Calculated properties

HISS run on La2In2O2Se3S (Pmc21) finished: volume per atom = 21.2 Å³ per atom
GGA-PBEsol run on tetragonal Li2O (P42/mnm, No. 136), +1.5% uniaxial strain along [100], other dimensions held finished: mean nearest-neighbor separation = 1.903 angstrom, d_min(O–first shell) = 1.903 angstrom, distance from oxygen to the furthest atom in its first coordination sphere = 1.914 angstrom
r²SCAN run on tetragonal Ir2Al3 (I4/mmm, No. 139) finished: volume per atom = 13.9 Å³ per atom
DFT-LDA run on BaLaRu2Ge2 (P4mm) finished: calculated VBM–CBM gap = 0.00 eV
r²SCAN run on tetragonal SrAgBi (I41md, No. 109), at 4 GPa finished: lattice constant a = 4.566 angstrom, c-axis lattice parameter = 16.73 angstrom, ρ = 7.701 g/cm3, mean nearest-neighbor separation = 2.971 angstrom, d_min(Bi–first shell) = 2.708 angstrom, distance from bismuth to the furthest atom in its first coordination sphere = 2.726 angstrom
r2SCAN+rVV10 run on tetragonal BaMnRhP2 (I-4m2, No. 119) finished: E_form = -0.95 eV atom⁻¹
r²SCAN run on tetragonal CaRuIrSi2 (I-4m2, No. 119) finished: calculated VBM–CBM gap = 0.00 eV
PET-MAD-S 1.6 (machine-learned potential) run on rhombohedral Ca2MgZn3 (R-3m, No. 166) finished: elastic constant C44 = 22.93 GPa, ν (Hill average) = 0.243, aggregate compressional wave velocity V_P = 4.417 km/s, transverse wave speed c_T in a polycrystalline solid = 2.573 km/s, Θ_D (elastic) = 305.8 K